First-principles data

Within PBE+D3(BJ), 1T-SnSe2 (P-3m1) is found to have an a-axis lattice constant of 3.835 Å, a c-axis length of 6.000 Å, a mass per unit volume of 6.013 g cm⁻³ and a mean NN distance of 2.727 Å. In experiments on it, a = 3.81, c = 6.14 Å (single crystal) and the density is 6.01 g/cm³ (trigonal).

InSc₂YN₄ (I-4m2, #119) was studied in DFT-LDA (remark: doubtful: it includes the strain energy of another functional's geometry), where its heat of formation equals -1.6 eV atom⁻¹.

ZrN (Fm-3m, #225) (in the InN lattice) was studied in DFT (PBEsol), where its D(E) averaged from about 0.2 eV below to about 0.2 eV above E_F equals 0.350 states/eV per atom and its average v_F equals 9.850 10⁵ m/s.

Within MACE-MPA-0 (machine-learned potential), Heusler Fe₂MnSi is found to have a minimum optical phonon frequency ω_min at the Γ point (imaginary modes negative) of 198.4 cm^-1.

Within r²SCAN+SOC, LaIrGe (I41md) is found to have a heat of formation of -0.9 eV atom⁻¹.

Within DFT (PBEsol), Cr₃Nb₂Mo₃N₈ (Pm, #6) (remark: not the ground state) is found to have a mean distance between the molybdenum site and the 6 closest atoms of 2.163 Å.

InScN₂ (P4/mmm, #123) was studied in PET-OMat-S (machine-learned potential), where its mean atomic volume equals 12 Å3/atom.

Cd₂Pb₃Se₅ (C2/m, #12) ((001) in-plane biaxial strain of -2%) was studied in HSE06@PBE, where its calculated lowest direct bandgap equals 1.353 eV.